compound  space group  case  theory  remark  result
gas-phase reaction Si(CH3)3(N(CH3)2) + SiH(OSiH3)3 → SiH(CH3)3 + Si(OSiH3)3(N(CH3)2)  -  second reactant: a molecular model of a hydride; surface modeled: silica  transition-state theory with Eckart tunneling on ωB97M-V//ωB97X-D3(BJ)  not checked against measurements  log10(k_∞/k_coll) at 100 °C -22.4; log10(k_∞/k_coll) at 200 °C -19.4; log10(k_∞/k_coll) at 300 °C -17.4; log10(k_∞/k_coll) at 400 °C -16.0
hydroxylated monoclinic HfO2(-111), with 2.3 terminal OH and 2.3 bridging OH per nm²  -  reaction O-H* + HfCl4 → O-HfCl3* + HCl, 1.31 nm² cell, gas at 10 Pa  transition-state theory on optB88-vdW//r2SCAN+rVV10  r2SCAN+rVV10 missed its lab check on sticking probabilities; the saddle may be that of another motion; with estimated vibrations  Arrhenius E_a of the reaction from the adsorbed state at 250 °C 0.47 eV; log10 of the first-order rate constant for reaction of the adsorbed species, in s⁻¹, at 250 °C 7.8; log10 of the rate constant of the reverse reaction in s⁻¹ at 250 °C 12.7; log10 γ (γ = reaction probability per collision) at 250 °C 0.0
fluorine-passivated α-Al2O3(0001) with 15.3 fluorine atoms per nm²  -  reaction Al(CH3)* + F* + CH4(g) → Al(CH3)2* + HF(g) at a top Al atom (originally bonded to 3 O and 3 F), 1.37 nm² cell  RPBE//r2SCAN+rVV10  not checked against measurements  energy change on ligand uptake 3.35 eV
amorphous InGaZnO4  -  O atom (bonded to 3 In and 1 Ga; 2.56 Å from the defect) at interstitial H (charge -1; as H on metal; nearest metals In at 1.8 Å, In at 1.8 Å, Ga at 2.7 Å, Ga at 3.1 Å and In at 3.2 Å)  r²SCAN  such values missed their lab check; a learned potential made the glass; usually not the lowest form at this charge; the sign means little, as η is near 1  ¹⁷O quadrupolar coupling constant C_Q -2.67 MHz; electric-field-gradient (EFG) asymmetry η 0.93
In3AlAs4  P-43m  C on Al's site, an ordered alloy  r2SCAN+rVV10  -  Q_Bader(C), q = +1 -0.82 e; Q_Bader(C), q = 0 -0.70 e
clean Mo(110) surface  -  surface Mo atom (bonded to 10 Mo, and to C and Co of the adsorbate; 0.1 Å above the adsorbate-free surface's top heavy atom; one of 2 alike) beside intact adsorbed CoCp(CO)2, coverage 0.89 per nm²  r2SCAN ΔSCF on r2SCAN+rVV10 geometries  its lab check passed, but had no case like this  Mo 3d5/2 BE (vs. E_F, one-point calibration to experiment) 227.88 eV; ΔBE(Mo 3d5/2) vs. the substrate peak -0.02 eV; initial-state part of BE(Mo 3d5/2) − BE(substrate Mo 3d5/2) 0.11 eV; Mo 3d5/2 XPS shift due to final-state effects, measured from the substrate's own peak -0.13 eV
α-cristobalite SiO2(101) with 2.4 -OSi(CH3)3 nm⁻² and 2.4 OH nm⁻²  -  etch step (*O)Si(CH3)3 + HBr(g) → (*O)SiBr(CH3)2 + CH4(g) (HBr replacing CH3), 1.63 nm² cell  ωB97M-V//r2SCAN+rVV10 with a CCSD(T) cluster correction  r2SCAN+rVV10 missed its lab check on barriers  ΔE‡ relative to the adsorbed state 1.59 eV; energy of the TS referenced to the separated reactants 1.23 eV; reverse barrier from the adsorbed products 2.57 eV; maximum energy climb along the path through desorption, from any state to a later one 1.59 eV
gaseous PdBr2⁺  -  doublet, rearranged, cation of: palladium dibromide  ωB97X-D3(BJ)  -  Pd-Br distance (min.) 2.579 Å; bond angle ∠(Br–Pd–Br) 53 °